First-principles data

GGA-PBEsol run on Fe2CoPt6Ni3 (C2/m) finished: DOS within ~0.4 eV of E_F = 1.080 states/eV per atom, electron spin polarization in an energy window around E_F = -49.73 %, polycrystalline shear modulus in the Voigt-Reuss-Hill approximation = 108.2 GPa, E_Hill = 282.9 GPa, highest Γ-point phonon frequency of the simulation cell = 248.6 cm^-1, maximum spin magnetic moment on a single atom = 3.129 Bohr magnetons
GGA-PBEsol run on As2 In6 N3 P1 (#157), pressure: 2 GPa finished: DOS within ~0.4 eV of E_F = 0.153 states/eV per atom